{"formula": "hexagonal Ti2CS", "sg": "P63/mmc, #194", "xc": "GGA-PBE", "DOS within ~0.2 eV of EF [states/eV per atom]": 0.252}
{"formula": "L12 Ru3Nb", "xc": "r²SCAN+rVV10", "DOS within ~0.2 eV of EF [states/eV per atom]": 1.072, "⟨vF⟩ [10⁵ m/s]": 4.961, "G_VRH [GPa]": 142.2, "Young's modulus (Voigt–Reuss–Hill average) [GPa]": 367.5, "stiffness matrix element C11 [GPa]": 424.9, "stiffness matrix element C12 [GPa]": 229.6}
{"formula": "orthorhombic Sn2Ag3Au3", "sg": "Pmm2, #25", "case": "at a pressure of 2.5 GPa", "xc": "GGA-PBEsol", "DOS within ~0.2 eV of EF [states/eV per atom]": 0.307}
{"formula": "monoclinic VCr2Te4", "sg": "C2/m, #12", "case": "-3% biaxial strain in (001), no Poisson relaxation", "xc": "GGA-PBEsol", "DOS within ~0.2 eV of EF [states/eV per atom]": 0.562, "spin polarization near the Fermi level [%]": 36.20, "maximum atom-resolved spin moment [μB]": 2.779, "ΔE vs. the undeformed cell [meV atom⁻¹]": 19.10, "mean in-plane stress σ∥ (positive = tensile) [GPa]": -4.925}
{"formula": "delta1-molybdenum mononitride", "xc": "PW91+SOC", "DOS within ~0.2 eV of EF [states/eV per atom]": 0.564, "⟨vF⟩ [10⁵ m/s]": 6.037}
{"formula": "monoclinic CdPbTe2", "sg": "Cm, #8", "xc": "r²SCAN+rVV10", "remark": "doubtful", "DOS within ~0.2 eV of EF [states/eV per atom]": 0.129}
{"formula": "tetragonal SnInAg6", "sg": "P4/mmm, #123", "case": "(001)-plane biaxial strain: +2%", "xc": "GGA-PBE", "DOS within ~0.2 eV of EF [states/eV per atom]": 0.295}
{"formula": "SnCd3Se2Te2", "sg": "P4mm", "case": "+3% biaxial strain in the (001) plane, other dimensions held", "xc": "rev-vdW-DF2", "DOS within ~0.2 eV of EF [states/eV per atom]": 0.249, "ΔE vs. the undeformed cell [meV atom⁻¹]": 16.50, "mean in-plane stress σ∥ (positive = tensile) [GPa]": 3.204}